{"compound": "Y2SSe2", "space_group": "C2/m", "method": "GW (G0W0@r²SCAN)", "theoretical bandgap energy [eV]": 2.7}
{"compound": "RbVBr3", "system": "(10-10) surface slab, ~13 Å thick, outermost Rb replaced by Na", "method": "HSE06", "theoretical bandgap energy [eV]": 3.0}
{"compound": "orthorhombic CaGeO3 perovskite", "method": "HISS", "theoretical bandgap energy [eV]": 4.8}
{"compound": "TiAgAl2", "space_group": "No. 99", "method": "HSE06", "theoretical bandgap energy [eV]": 0.0}
{"compound": "(010)-oriented Ni3Te2Se4 surface", "space_group": "No. 12", "system": "d_slab = 3.7 Å", "method": "HSE03", "theoretical bandgap energy [eV]": 0.0}
{"compound": "Ta2Pd", "space_group": "No. 69", "method": "HSE12", "theoretical bandgap energy [eV]": 0.0}
{"compound": "(001)-oriented MgHfSb surface", "space_group": "No. 129", "system": "d_slab = 14.7 Å", "method": "HSE12", "theoretical bandgap energy [eV]": 0.0}
{"compound": "MnRh5Cu2", "space_group": "I4/mmm", "system": "(100) surface, 5.6 Å film", "method": "PBEsol", "theoretical bandgap energy [eV]": 0.0}
{"compound": "BaAg2HfSe4", "space_group": "No. 23", "method": "PBEsol", "theoretical bandgap energy [eV]": 0.6}
{"compound": "RbKMg2Bi2", "space_group": "No. 99", "method": "PBEsol0", "theoretical bandgap energy [eV]": 1.4}
{"compound": "PdZrAs2", "space_group": "P4/nmm", "method": "HSE06", "theoretical bandgap energy [eV]": 0.0}
{"compound": "(100)-oriented Ba2MgP2 surface", "space_group": "No. 36", "system": "d_slab = 8.9 Å", "method": "HISS", "theoretical bandgap energy [eV]": 1.4}
{"compound": "Zn3CuO4", "space_group": "No. 221", "method": "LDA+U", "theoretical bandgap energy [eV]": 0.0}
{"compound": "FeNi2", "system": "(001) film, about 9 Å thick, with Co for the outermost Fe", "method": "HSE06", "theoretical bandgap energy [eV]": 0.0}
{"compound": "SrVO3", "space_group": "No. 11", "method": "HSEsol", "theoretical bandgap energy [eV]": 2.4}
{"compound": "(100)-oriented Fe2Al surface", "space_group": "No. 139", "system": "d_slab = 5.7 Å", "method": "HSE06", "theoretical bandgap energy [eV]": 0.0}
{"compound": "RbScGeCl6", "space_group": "No. 149", "method": "HSE06", "theoretical bandgap energy [eV]": 4.4}
{"compound": "Au3SnBi2", "space_group": "No. 69", "method": "TM", "theoretical bandgap energy [eV]": 0.0}
{"compound": "TiPtSe4", "space_group": "No. 12", "system": "two-dimensional crystal, 3 layers thick", "method": "HSE06+D3", "theoretical bandgap energy [eV]": 1.1}
{"compound": "(0001)-oriented YF3 surface", "space_group": "No. 165", "system": "d_slab = 6.9 Å", "method": "HISS+SOC", "theoretical bandgap energy [eV]": 10.2}
{"compound": "(10-10)-oriented MgAu4CuAl2 surface", "space_group": "No. 166", "system": "d_slab = 6.4 Å", "method": "HSE06", "theoretical bandgap energy [eV]": 0.0}
{"compound": "Ge8Se5S3", "space_group": "No. 8", "method": "HSE06", "theoretical bandgap energy [eV]": 0.7}
{"compound": "(100)-oriented ScNi2P2 surface", "space_group": "No. 139", "system": "d_slab = 5.6 Å", "method": "HSE03", "theoretical bandgap energy [eV]": 0.0}
{"compound": "Ba2PN3", "space_group": "No. 2", "method": "HISS+SOC", "theoretical bandgap energy [eV]": 3.4}